First-principles data

r2SCAN ΔSCF on r2SCAN+rVV10 geometries gives a surface Co atom (bonded to 9 Co, and to C and Mo of the adsorbate; 0.1 Å above the adsorbate-free surface's top heavy atom; one of 3 alike) beside the adsorbed product of the step Mo(CO)6 → Mo(CO)5* + CO* on Co(0001) (clean surface) (areal coverage of 1.19 per square nanometer) (remark: its lab check passed, but had no case like this; the product may have lower forms; about the mean of a spin-split line) a ΔBE(Co 2p3/2) vs. the substrate peak of -0.07 eV, an initial-state contribution to the substrate-referenced cobalt 2p3/2 binding-energy shift of -0.04 eV and a final-state contribution to the Co 2p3/2 core-level shift relative to the substrate peak of -0.03 eV. r2SCAN molecular dynamics gives the recoil ejection of TiH from the surface of H/TiN(100) at a coverage of 5.6 atoms/nm² on the initially bare surface (TiH (bridging ligands included) given a 9.044 eV kick normal to and out of the surface, 4 Ti-N and 3 H-Ti bonds to the surface, Ti lying 2.37 Å below the top atom, 0.71 nm² lateral cell, 0 K, one MD run) a potential energy gain after 8.8 fs of 1.20 eV, a potential energy gain after 19.3 fs of 2.35 eV, a potential energy gain after 29.8 fs of 3.70 eV, a potential energy gain after 41.78 fs of 5.27 eV, a potential energy gain after 57.89 fs of 6.29 eV and a potential energy gain after 77.25 fs of 7.01 eV. HSE06-D3//r2SCAN+rVV10 predicts that BCl3 on the clean SrO-terminated tetragonal SrTiO3(001) surface (adsorbed as the whole molecule, 0.83 per square nanometre) (remark: not checked against measurements; the real surface's reconstruction is left out) has an energy of adsorption, negative when adsorption is favorable of -4.46 eV. r2SCAN ΔSCF on r2SCAN+rVV10 geometries gives a surface Ru atom (bonded to 6 Al and 4 Ru, and to C of the adsorbate; 0.1 Å above the adsorbate-free surface's top heavy atom; one of 4 alike) beside intact adsorbed MgCp2 on clean RuAl(110) surface (areal coverage of 1.00 per square nanometer) (remark: its lab check passed, but had no case like this; partly dissociated, with a bond stretched by over 18%; its calibration, in a metal, may not carry over; at best metastable, as a reacted form is lower) a BE(Ru 3d5/2) relative to the Fermi edge with single-line experimental calibration of 278.62 eV. CCSD(T)//ωB97X-D3(BJ) gives the gas-phase protolysis Ta(NH2)2I3 + NH3 → Ta(NH2)3I2 + HI (remark: the same calculation in ωB97M-V missed its lab check on activation energies; the saddle lies below the separated products; its basis overbinds saddles with such heavy atoms, so the barrier is probably too low) an activation enthalpy at 298 K relative to the separated reactants on the singlet surface of 23.4 kJ/mol. RPBE on r2SCAN geometries gives Ir on Al's site in Ni2Al3 (P-3m1) (the lowest of the inequivalent sites) (remark: not checked against measurements) an Ir impurity formation energy, referenced to bulk Ir and bulk Al of 1.18 eV. DFT-PBEsol predicts that the band of the Hf-Cl stretch of Cl bonded to Hf (mixed with the motion of the slab's own bonds; one mode per cell) at the reacting site before the step O-HfCl3* + H2O → O-HfCl2(OH)* + HCl (earlier: HfCl4 binds at O-H and loses Cl as HCl) on amorphous InGaZnO4 with 6.9 OH per nm² (1.2 nm² cell) (remark: such values missed their lab check in r2SCAN+rVV10; one small patch, and a learned potential made the glass; other bonds also changed, which the equation doesn't show; less sure, as it couples to atoms that were held) has a harmonic vibrational frequency of 382 cm⁻¹. r2SCAN ΔSCF gives a Ga atom (with a share of the trapped electrons; neighbours O at 1.86, 1.87 and 2.05 Å; nearest metal Zn at 2.40 Å; 2.12 Å from the defect) at an O vacancy with one H 2.5 Å away (charge -1; as H on metal; the missing O was bonded to 2 Ga and 2 Zn; the metals nearest to the vacant site are Zn at 1.6 Å, Ga at 2.1 Å, Ga at 2.2 Å, Zn at 2.4 Å and Ga at 3.6 Å) in amorphous Ga-Zn oxide (Ga:Zn = 2:1) (remark: not checked against measurements; a learned potential made the glass; metals trap two of the electrons; without the cell's charged background, about 0.2 eV higher per unit of positive charge) a ΔBE(Ga 2p) relative to the Ga mean in the defect-free film of -0.95 eV.